compound & symmetry & system & method & remark & result \\
\hline
Ca$_{3}$Se$_{4}$Sn & Pm-3m, no. 221 & - & r²SCAN+rVV10 & - & density 4.42 g/cm³; energy above competing phases 14 meV/atom; cohesive energy 4.47 eV/atom \\
HoK$_{3}$O$_{8}$P$_{2}$ & P2$_{1}$/m, no. 11 & - & hybrid DFT (HSE06) & 4f levels left out & computed least direct gap 7.11 eV \\
ordered CdTe$_{0.25}$Se$_{0.75}$ & Pmm2, no. 25 & - & DFT (r2SCAN) & - & net magnetic moment 0.00 μB per atom \\
F$_{4}$La$_{2}$S & P-3m1, no. 164 & - & hybrid DFT (HSE06) & - & computed least direct gap 5.44 eV; computed band gap with spin-orbit coupling 5.00 eV; density 4.16 g/cm³; energy above competing phases 338 meV/atom \\
Ga$_{3}$La$_{2}$Pd$_{5}$ & Ibam, no. 72 & - & DFT (r2SCAN) & - & density 8.74 g/cm³; energy above competing phases 21 meV/atom; cohesive energy 4.53 eV/atom; states at Fermi level 0.54 per eV per atom \\
CuC$_{6}$N$_{4}$H$_{6}$ & P2$_{1}$/c, no. 14 & - & r²SCAN+rVV10 & - & net magnetic moment 0.00 μB per atom \\
As$_{2}$GdLi$_{3}$ & P-3m1, no. 164 & - & DFT (r2SCAN) & the magnetic order is undecided & largest atomic moment 7.03 μB; magnetisation 0.00 T; lead of parallel spins over the best other order -1 meV per magnetic atom \\
As$_{4}$CdIn$_{2}$Sn & I-42m, no. 121 & - & the RPA on formation and cohesion (on r²SCAN's orbitals) & from white Sn & formation energy by the RPA -0.24 eV per atom \\
Hg3ZnS4 & P-43m & - & evGW0 from r²SCAN & - & least direct gap by evGW0 1.02 eV \\
monoclinic niobium(IV) telluride & C2/m, no. 12 & scheme: MBD-FI, parts: layers & HSE06+TS (on r²SCAN+rVV10's structures) & - & exfoliation energy in HSE06+TS 38.38 meV/Å² \\
CGeSc$_{3}$ & Pm-3m, no. 221 & - & DFT (r2SCAN) & - & net magnetic moment 0.00 μB per atom \\
CuSbSe & Pnma & - & derived from HSE06, and from the study of doping limits (r²SCAN+rVV10, against HSE06's band edges) & - & span between the two doping limits 1.23 eV \\